Relaxed structures from a DFT study of P on N's site at the threading edge (a-type) dislocation in GaN (P63mc)

They can include metastable forms and reference structures, such as a clean host or a free molecule. Learned potentials proposed many of the starting structures, and made any amorphous part.

The defect in the dipole's cell (Ga340N339P, charge +2), relaxed in r2SCAN:
680
Lattice="27.1075 0 -0.0001 1.6682 27.6389 -0.0003 0 0 10.3674" pbc="T T T"
Ga 19.439 0.183 -0.001
Ga 16.025 0.361 -0.001
Ga 26.209 0.356 0.001
Ga 2.51 0.546 0
Ga 21.16 8.381 -0.001
Ga 19.644 11.193 0.003
Ga 22.712 11.155 0.003
Ga 25.772 11.238 0
Ga 16.616 11.342 -0.001
Ga 21.188 13.931 0.008
Ga 24.229 13.959 0.005
Ga 18.187 14.097 0.005
Ga 27.23 14.16 -0.001
Ga 22.705 16.666 0.008
Ga 19.759 16.837 0.011
Ga 25.689 16.865 0.005
Ga 16.767 17.049 0.003
Ga 13.769 17.245 0
Ga 18.418 19.783 0.011
Ga 2.96 20.047 -0.001
Ga 15.395 19.978 0.004
Ga 12.316 20.111 -0.001
Ga 22.814 25.024 0.011
Ga 19.242 25.263 0.002
Ga 26.285 25.252 0.005
Ga 2.578 25.45 0.001
P 21.477 20.913 1.826
N 21.159 8.388 1.948
N 24.291 8.408 1.947
N 18.038 8.458 1.947
N 27.404 8.524 1.944
N 14.953 8.608 1.943
N 3.337 8.74 1.934
N 11.939 8.818 1.929
N 6.166 9.149 1.886
N 9.123 9.203 1.878
N 19.65 11.215 1.944
N 22.708 11.173 1.944
N 25.758 11.258 1.94
N 16.629 11.373 1.943
N 1.657 11.462 1.935
N 13.634 11.565 1.935
N 4.591 11.776 1.919
N 10.699 11.837 1.915
N 7.638 11.928 1.911
N 21.191 13.958 1.941
N 24.21 13.983 1.938
N 18.212 14.143 1.946
N 27.203 14.187 1.937
N 15.218 14.326 1.94
N 3.06 14.463 1.931
N 12.238 14.538 1.931
N 6.101 14.63 1.926
N 9.187 14.652 1.926
N 22.687 16.684 1.933
N 25.659 16.883 1.937
N 16.794 17.081 1.944
N 1.515 17.174 1.937
N 4.558 17.347 1.935
N 13.792 17.269 1.94
N 7.645 17.417 1.934
N 10.736 17.389 1.936
N 24.014 19.512 1.924
N 26.973 19.872 1.938
N 15.427 19.992 1.947
N 2.944 20.053 1.941
N 12.33 20.119 1.944
N 6.065 20.152 1.941
N 9.203 20.174 1.942
N 20.422 22.292 1.887
N 17.243 22.644 1.945
N 19.434 0.133 1.969
N 22.779 0.134 1.969
N 16.047 0.298 1.964
N 26.198 0.313 1.964
N 2.504 0.508 1.962
N 12.644 0.517 1.962
N 5.901 0.681 1.966
N 9.259 0.689 1.966
N 17.812 2.921 1.96
N 21.119 2.865 1.96
N 24.435 2.906 1.961
N 0.707 3.055 1.961
N 14.455 3.077 1.959
N 4.127 3.254 1.964
N 11.046 3.287 1.963
N 7.589 3.462 1.978
N 19.514 5.63 1.955
N 22.761 5.614 1.955
N 16.254 5.723 1.955
N 26.033 5.68 1.956
N 2.254 5.838 1.959
N 12.942 5.894 1.957
N 5.674 6.108 1.97
N 9.526 6.172 1.966
N 19.793 16.911 1.951
N 18.478 19.803 1.953
N 24.973 22.457 1.95
N 28.233 22.681 1.952
N 4.371 22.829 1.95
N 14.04 22.803 1.951
N 7.605 22.903 1.95
N 10.827 22.893 1.95
N 22.76 24.942 1.984
N 19.299 25.134 1.967
N 26.272 25.208 1.969
N 2.572 25.415 1.96
N 15.881 25.399 1.959
N 5.924 25.57 1.959
N 9.236 25.625 1.959
N 12.541 25.565 1.959
Ga 19.456 2.009 2.59
Ga 22.782 2.005 2.59
Ga 16.097 2.157 2.589
Ga 26.159 2.154 2.592
Ga 2.458 2.345 2.594
Ga 12.702 2.363 2.591
Ga 5.887 2.537 2.596
Ga 9.287 2.55 2.594
Ga 21.133 4.717 2.589
Ga 17.861 4.774 2.588
Ga 24.411 4.755 2.589
Ga 0.627 4.89 2.59
Ga 14.553 4.921 2.586
Ga 4.019 5.086 2.595
Ga 11.166 5.128 2.59
Ga 7.574 5.324 2.631
Ga 19.576 7.473 2.592
Ga 22.733 7.456 2.592
Ga 25.889 7.519 2.591
Ga 16.44 7.565 2.59
Ga 1.905 7.659 2.591
Ga 13.349 7.718 2.588
Ga 4.937 7.872 2.591
Ga 10.348 7.926 2.586
Ga 21.169 10.218 2.595
Ga 24.261 10.238 2.594
Ga 18.091 10.293 2.594
Ga 15.06 10.45 2.589
Ga 27.329 10.358 2.591
Ga 3.233 10.576 2.585
Ga 12.066 10.654 2.582
Ga 6.151 10.942 2.582
Ga 9.149 10.984 2.579
Ga 19.65 13.031 2.599
Ga 22.712 12.984 2.6
Ga 25.771 13.077 2.593
Ga 16.648 13.208 2.592
Ga 1.665 13.295 2.587
Ga 13.655 13.402 2.586
Ga 4.626 13.586 2.585
Ga 10.682 13.642 2.584
Ga 7.649 13.722 2.583
Ga 21.181 15.74 2.613
Ga 24.253 15.771 2.601
Ga 18.209 15.966 2.598
Ga 27.235 16.008 2.592
Ga 15.223 16.158 2.592
Ga 3.091 16.286 2.587
Ga 6.119 16.444 2.586
Ga 12.225 16.359 2.587
Ga 9.182 16.466 2.586
Ga 19.867 18.707 2.635
Ga 25.638 18.686 2.597
Ga 16.859 18.9 2.6
Ga 1.476 19.004 2.589
Ga 13.827 19.097 2.59
Ga 4.535 19.172 2.587
Ga 7.639 19.241 2.586
Ga 10.746 19.214 2.587
Ga 18.686 21.604 2.619
Ga 26.705 21.689 2.594
Ga 15.573 21.82 2.591
Ga 2.799 21.878 2.587
Ga 12.4 21.949 2.587
Ga 6.009 21.981 2.586
Ga 9.21 22.005 2.586
Ga 20.971 24.225 2.6
Ga 24.634 24.264 2.605
Ga 17.492 24.468 2.592
Ga 28.047 24.502 2.591
Ga 14.156 24.638 2.588
Ga 4.289 24.66 2.588
Ga 7.591 24.739 2.587
Ga 10.868 24.731 2.587
Ga 22.776 26.876 2.594
Ga 19.369 27.023 2.587
Ga 26.207 27.051 2.594
Ga 2.514 27.248 2.592
Ga 15.955 27.241 2.59
Ga 5.904 27.412 2.59
Ga 12.579 27.412 2.589
Ga 9.246 27.472 2.59
Ga 7.66 8.442 2.711
Ga 22.739 18.388 2.673
Ga 23.674 21.264 2.684
N 16.097 2.183 4.55
N 21.134 4.728 4.547
N 17.865 4.786 4.546
N 24.409 4.772 4.547
N 0.621 4.914 4.548
N 14.561 4.939 4.545
N 19.58 7.472 4.539
N 22.731 7.458 4.539
N 25.882 7.52 4.536
N 16.452 7.559 4.535
N 1.889 7.653 4.53
N 13.374 7.704 4.527
N 4.907 7.848 4.519
N 10.39 7.897 4.513
N 7.668 8.147 4.505
N 21.168 10.213 4.537
N 24.263 10.233 4.535
N 18.088 10.281 4.535
N 27.335 10.345 4.53
N 15.057 10.429 4.53
N 3.244 10.558 4.524
N 12.062 10.635 4.521
N 6.17 10.897 4.5
N 9.138 10.944 4.495
N 19.643 13.021 4.536
N 22.715 12.981 4.536
N 25.782 13.065 4.53
N 16.633 13.182 4.532
N 1.682 13.277 4.527
N 13.644 13.383 4.528
N 4.645 13.562 4.517
N 10.67 13.621 4.515
N 7.653 13.702 4.511
N 21.182 15.741 4.537
N 24.253 15.769 4.527
N 18.19 15.93 4.531
N 27.242 15.996 4.529
N 15.217 16.144 4.534
N 3.104 16.267 4.526
N 12.217 16.343 4.527
N 6.127 16.429 4.522
N 9.18 16.453 4.523
N 22.697 18.427 4.541
N 19.812 18.656 4.543
N 25.634 18.687 4.52
N 16.866 18.902 4.537
N 1.481 18.99 4.531
N 13.83 19.087 4.535
N 4.539 19.164 4.531
N 7.641 19.235 4.531
N 10.748 19.207 4.532
N 18.848 21.613 4.549
N 15.626 21.817 4.548
N 2.787 21.881 4.544
N 6.007 21.986 4.541
N 9.216 22.009 4.541
N 12.419 21.95 4.544
N 20.965 24.212 4.544
N 10.875 24.742 4.549
N 7.593 24.753 4.549
N 19.456 2.023 4.554
N 22.784 2.025 4.555
N 26.159 2.185 4.552
N 2.457 2.377 4.555
N 12.706 2.388 4.554
N 5.89 2.559 4.564
N 9.288 2.569 4.564
N 4.015 5.115 4.556
N 11.174 5.151 4.554
N 7.584 5.333 4.588
N 23.543 21.297 4.564
N 26.673 21.691 4.551
N 24.606 24.303 4.569
N 17.518 24.476 4.556
N 28.032 24.527 4.555
N 14.172 24.648 4.551
N 4.285 24.68 4.55
N 22.773 26.886 4.566
N 19.366 27.056 4.55
N 26.204 27.083 4.558
N 2.511 27.28 4.554
N 15.961 27.262 4.553
N 5.905 27.437 4.555
N 12.584 27.43 4.555
N 9.249 27.491 4.555
Ga 19.438 0.181 5.185
Ga 22.798 0.181 5.184
Ga 16.027 0.358 5.183
Ga 26.209 0.356 5.185
Ga 2.51 0.545 5.184
Ga 12.634 0.555 5.182
Ga 5.902 0.706 5.182
Ga 9.256 0.713 5.182
Ga 21.124 2.892 5.18
Ga 24.444 2.938 5.18
Ga 17.809 2.952 5.179
Ga 0.712 3.091 5.181
Ga 14.447 3.115 5.177
Ga 4.129 3.291 5.18
Ga 11.041 3.325 5.177
Ga 7.588 3.475 5.181
Ga 19.515 5.64 5.178
Ga 22.763 5.625 5.179
Ga 16.256 5.734 5.174
Ga 26.033 5.695 5.176
Ga 2.251 5.853 5.172
Ga 12.944 5.907 5.167
Ga 5.676 6.134 5.168
Ga 9.515 6.207 5.162
Ga 18.037 8.445 5.181
Ga 21.16 8.379 5.183
Ga 24.293 8.4 5.182
Ga 27.405 8.511 5.18
Ga 14.955 8.587 5.178
Ga 3.334 8.72 5.178
Ga 11.947 8.794 5.173
Ga 6.205 9.091 5.157
Ga 9.098 9.147 5.151
Ga 19.643 11.189 5.188
Ga 22.712 11.151 5.189
Ga 25.774 11.235 5.185
Ga 16.613 11.338 5.182
Ga 1.675 11.438 5.178
Ga 13.622 11.537 5.176
Ga 4.617 11.745 5.171
Ga 10.679 11.807 5.17
Ga 7.642 11.901 5.167
Ga 21.187 13.92 5.199
Ga 24.234 13.95 5.194
Ga 18.18 14.085 5.19
Ga 27.23 14.161 5.183
Ga 15.195 14.294 5.183
Ga 3.088 14.436 5.177
Ga 12.216 14.512 5.178
Ga 6.114 14.61 5.174
Ga 9.18 14.633 5.174
Ga 22.719 16.621 5.221
Ga 19.734 16.79 5.208
Ga 25.686 16.871 5.191
Ga 16.766 17.051 5.195
Ga 1.542 17.151 5.182
Ga 13.768 17.246 5.184
Ga 4.572 17.331 5.179
Ga 7.646 17.405 5.177
Ga 10.724 17.374 5.179
Ga 24.095 19.592 5.177
Ga 18.422 19.792 5.212
Ga 27.007 19.864 5.183
Ga 2.957 20.046 5.181
Ga 15.4 19.978 5.189
Ga 6.069 20.149 5.18
Ga 12.318 20.111 5.183
Ga 9.199 20.171 5.18
Ga 24.925 22.464 5.175
Ga 17.259 22.661 5.206
Ga 28.228 22.696 5.178
Ga 4.372 22.842 5.181
Ga 14.045 22.812 5.186
Ga 7.606 22.913 5.18
Ga 10.827 22.902 5.181
Ga 22.812 25.021 5.201
Ga 19.25 25.249 5.199
Ga 26.285 25.252 5.191
Ga 2.578 25.45 5.185
Ga 15.866 25.436 5.187
Ga 5.927 25.594 5.182
Ga 9.235 25.645 5.181
Ga 12.534 25.588 5.182
Ga 20.385 22.558 5.318
Ga 21.325 19.338 5.413
N 16.034 0.324 7.146
N 26.2 0.315 7.148
N 2.505 0.509 7.146
N 12.642 0.52 7.146
N 5.901 0.681 7.15
N 17.811 2.927 7.144
N 21.121 2.87 7.144
N 24.437 2.909 7.145
N 0.708 3.056 7.144
N 14.449 3.086 7.142
N 4.127 3.255 7.148
N 11.044 3.289 7.147
N 19.514 5.632 7.138
N 22.762 5.616 7.139
N 16.253 5.725 7.139
N 26.034 5.681 7.14
N 2.255 5.837 7.143
N 12.939 5.896 7.14
N 9.525 6.172 7.15
N 21.16 8.388 7.132
N 24.292 8.408 7.131
N 18.037 8.457 7.131
N 27.405 8.523 7.127
N 14.951 8.605 7.126
N 3.338 8.74 7.118
N 11.937 8.819 7.112
N 6.166 9.148 7.07
N 9.122 9.202 7.062
N 19.65 11.211 7.128
N 22.709 11.171 7.128
N 25.761 11.254 7.124
N 16.623 11.363 7.126
N 1.659 11.461 7.119
N 13.632 11.563 7.118
N 4.591 11.776 7.102
N 10.697 11.837 7.099
N 7.638 11.928 7.094
N 21.191 13.954 7.129
N 24.22 13.976 7.124
N 18.194 14.115 7.129
N 27.207 14.183 7.12
N 15.213 14.323 7.124
N 3.063 14.462 7.115
N 12.235 14.537 7.114
N 6.102 14.629 7.11
N 9.186 14.652 7.109
N 22.713 16.667 7.129
N 19.739 16.832 7.132
N 25.671 16.882 7.122
N 16.782 17.08 7.134
N 1.524 17.173 7.122
N 4.561 17.347 7.118
N 13.783 17.269 7.124
N 7.645 17.417 7.118
N 10.733 17.39 7.119
N 24.114 19.524 7.09
N 18.409 19.814 7.131
N 27.017 19.878 7.124
N 15.397 19.995 7.129
N 2.961 20.056 7.123
N 12.32 20.12 7.126
N 6.07 20.154 7.124
N 9.201 20.175 7.125
N 20.468 22.467 7.144
N 24.986 22.481 7.129
N 17.271 22.636 7.146
N 28.245 22.69 7.133
N 4.376 22.832 7.134
N 14.048 22.803 7.137
N 7.607 22.904 7.134
N 10.829 22.894 7.134
N 2.574 25.418 7.144
N 15.881 25.401 7.146
N 5.925 25.571 7.142
N 9.236 25.626 7.143
N 12.542 25.565 7.143
N 22.782 0.143 7.154
N 19.434 0.15 7.153
N 9.259 0.69 7.15
N 7.589 3.462 7.161
N 5.675 6.108 7.154
N 21.316 19.556 7.22
N 22.767 24.974 7.172
N 19.271 25.216 7.156
N 26.272 25.214 7.155
Ga 18.846 21.619 7.726
Ga 19.458 2.017 7.773
Ga 22.784 2.01 7.773
Ga 16.091 2.17 7.772
Ga 26.16 2.156 7.775
Ga 2.458 2.345 7.777
Ga 12.701 2.365 7.774
Ga 5.887 2.537 7.78
Ga 9.286 2.551 7.778
Ga 21.134 4.72 7.773
Ga 17.861 4.778 7.771
Ga 24.412 4.756 7.773
Ga 0.628 4.89 7.774
Ga 14.55 4.926 7.77
Ga 4.019 5.087 7.779
Ga 11.165 5.129 7.774
Ga 7.574 5.324 7.815
Ga 19.577 7.474 7.775
Ga 22.734 7.456 7.776
Ga 25.89 7.519 7.775
Ga 16.439 7.566 7.774
Ga 1.906 7.659 7.775
Ga 13.347 7.718 7.772
Ga 4.937 7.871 7.775
Ga 10.348 7.926 7.769
Ga 21.169 10.218 7.779
Ga 24.262 10.238 7.778
Ga 18.09 10.291 7.778
Ga 15.056 10.445 7.773
Ga 27.331 10.357 7.775
Ga 3.234 10.575 7.769
Ga 12.064 10.654 7.766
Ga 6.152 10.941 7.766
Ga 9.148 10.983 7.763
Ga 19.649 13.029 7.783
Ga 22.715 12.986 7.782
Ga 25.774 13.074 7.777
Ga 16.637 13.194 7.777
Ga 1.668 13.293 7.77
Ga 13.651 13.401 7.769
Ga 4.628 13.585 7.769
Ga 10.68 13.641 7.768
Ga 7.649 13.722 7.767
Ga 21.184 15.751 7.791
Ga 24.254 15.774 7.789
Ga 18.187 15.934 7.787
Ga 27.242 16.005 7.774
Ga 15.214 16.157 7.774
Ga 3.095 16.284 7.771
Ga 6.121 16.443 7.77
Ga 12.22 16.358 7.771
Ga 9.18 16.465 7.769
Ga 22.714 18.448 7.783
Ga 19.777 18.652 7.778
Ga 25.676 18.685 7.779
Ga 16.835 18.916 7.779
Ga 1.499 19.004 7.774
Ga 13.814 19.098 7.774
Ga 4.545 19.172 7.771
Ga 7.64 19.241 7.77
Ga 10.742 19.215 7.771
Ga 26.734 21.691 7.776
Ga 15.599 21.821 7.764
Ga 2.806 21.879 7.77
Ga 6.012 21.982 7.769
Ga 9.212 22.006 7.769
Ga 12.405 21.95 7.769
Ga 20.947 24.21 7.75
Ga 24.619 24.282 7.787
Ga 17.51 24.469 7.762
Ga 28.047 24.509 7.775
Ga 14.16 24.638 7.77
Ga 4.29 24.662 7.772
Ga 7.592 24.739 7.771
Ga 10.869 24.731 7.771
Ga 22.774 26.882 7.773
Ga 19.357 27.055 7.768
Ga 26.207 27.056 7.776
Ga 15.955 27.244 7.771
Ga 2.515 27.25 7.775
Ga 5.904 27.412 7.774
Ga 12.58 27.412 7.772
Ga 9.246 27.473 7.773
Ga 7.66 8.441 7.894
Ga 23.813 21.204 7.867
N 19.456 2.026 9.739
N 22.784 2.025 9.739
N 16.096 2.187 9.736
N 26.159 2.185 9.736
N 2.457 2.378 9.739
N 12.706 2.389 9.738
N 5.89 2.56 9.748
N 9.288 2.569 9.748
N 21.134 4.729 9.731
N 17.865 4.787 9.731
N 24.409 4.772 9.731
N 0.621 4.914 9.732
N 14.561 4.94 9.73
N 4.015 5.115 9.74
N 11.174 5.151 9.738
N 19.58 7.473 9.723
N 22.731 7.459 9.723
N 25.882 7.521 9.72
N 16.452 7.56 9.719
N 1.889 7.653 9.714
N 13.374 7.705 9.711
N 4.907 7.848 9.703
N 10.39 7.897 9.697
N 7.669 8.147 9.689
N 21.168 10.215 9.721
N 24.263 10.235 9.719
N 18.089 10.283 9.719
N 27.334 10.347 9.715
N 15.058 10.431 9.715
N 3.244 10.558 9.708
N 12.062 10.635 9.705
N 6.17 10.896 9.684
N 9.138 10.944 9.679
N 19.645 13.025 9.72
N 22.714 12.984 9.72
N 25.779 13.068 9.715
N 16.637 13.187 9.719
N 1.682 13.276 9.711
N 13.644 13.383 9.712
N 4.645 13.562 9.7
N 10.67 13.62 9.699
N 7.653 13.702 9.694
N 21.181 15.75 9.722
N 24.244 15.781 9.72
N 18.205 15.944 9.729
N 27.245 15.992 9.712
N 15.217 16.142 9.718
N 3.105 16.267 9.71
N 12.217 16.342 9.711
N 6.127 16.429 9.706
N 9.18 16.452 9.707
N 22.701 18.451 9.715
N 19.809 18.674 9.721
N 25.651 18.682 9.712
N 16.856 18.902 9.728
N 1.487 18.99 9.717
N 13.826 19.086 9.721
N 4.541 19.164 9.716
N 7.641 19.235 9.715
N 10.746 19.206 9.717
N 23.573 21.273 9.695
N 18.803 21.601 9.708
N 26.677 21.692 9.734
N 15.609 21.815 9.727
N 2.788 21.882 9.728
N 12.414 21.95 9.726
N 6.007 21.986 9.725
N 9.215 22.008 9.725
N 20.955 24.241 9.746
N 17.518 24.479 9.74
N 28.032 24.527 9.74
N 14.171 24.649 9.735
N 4.285 24.68 9.734
N 10.874 24.743 9.733
N 7.593 24.754 9.732
N 19.363 27.069 9.741
N 26.203 27.083 9.742
N 2.511 27.28 9.738
N 15.961 27.265 9.737
N 5.905 27.437 9.739
N 12.583 27.431 9.738
N 9.249 27.491 9.739
N 7.584 5.334 9.772
N 24.601 24.301 9.755
N 22.772 26.887 9.752
Ga 21.357 19.651 10.17
Ga 9.515 6.207 10.346
Ga 6.205 9.091 10.341
Ga 9.098 9.147 10.335
Ga 20.296 22.583 10.323
Ga 22.798 0.181 10.366
Ga 12.633 0.556 10.365
Ga 5.902 0.706 10.366
Ga 9.255 0.714 10.365
Ga 21.124 2.893 10.364
Ga 24.444 2.938 10.364
Ga 17.809 2.953 10.362
Ga 0.712 3.091 10.364
Ga 14.447 3.117 10.362
Ga 4.129 3.291 10.364
Ga 11.041 3.326 10.361
Ga 7.588 3.475 10.364
Ga 19.516 5.641 10.362
Ga 22.763 5.626 10.362
Ga 16.256 5.735 10.358
Ga 26.033 5.695 10.36
Ga 2.25 5.853 10.356
Ga 12.944 5.907 10.351
Ga 5.676 6.134 10.351
Ga 18.038 8.446 10.365
Ga 24.293 8.401 10.366
Ga 27.404 8.512 10.364
Ga 14.956 8.588 10.362
Ga 3.334 8.72 10.362
Ga 11.947 8.794 10.358
Ga 1.675 11.438 10.362
Ga 13.622 11.537 10.36
Ga 4.617 11.745 10.355
Ga 10.68 11.807 10.354
Ga 7.642 11.901 10.351
Ga 15.196 14.294 10.365
Ga 3.088 14.436 10.361
Ga 12.217 14.511 10.361
Ga 6.114 14.61 10.358
Ga 9.18 14.633 10.358
Ga 1.543 17.15 10.365
Ga 4.573 17.331 10.363
Ga 7.646 17.405 10.361
Ga 10.724 17.374 10.363
Ga 24.104 19.56 10.362
Ga 27.014 19.866 10.364
Ga 6.07 20.15 10.364
Ga 9.199 20.171 10.364
Ga 24.926 22.463 10.359
Ga 17.233 22.661 10.356
Ga 28.23 22.697 10.366
Ga 4.372 22.843 10.365
Ga 14.036 22.813 10.364
Ga 7.605 22.913 10.364
Ga 10.824 22.902 10.364
Ga 15.864 25.439 10.366
Ga 5.927 25.594 10.365
Ga 9.234 25.645 10.365
Ga 12.533 25.589 10.365
